Simulation summary

PBEsol predicts that MgCu₆Zn₆ (101̄1) in P6/mmm, hexagonal (t_film = 7.6 Å) has a surface energy of 1.44 J/m². r2SCAN+SOC predicts that TiGe (001) in Cmcm, orthorhombic (t_film = 12.8 Å) (remark: doubtful: it includes the strain energy of another functional's geometry) has a surface energy of 1.49 J/m². PET-OMat-S (machine-learned potential) predicts that the (010) surface of Zr4Co in Ibam (12.6 Å film) has a surface energy of 1.33 J/m². r2SCAN predicts that RhCu₅ (110) in P4/mmm, tetragonal (t_film = 7.3 Å) has a surface energy of 1.87 J/m².